Calculated properties

## hcp lutetium
PBEsol results
electronic density of states near the Fermi level (within about 0.2 eV): 1.631 states/eV per atom
avg. Fermi velocity v_F: 3.102 10⁵ m/s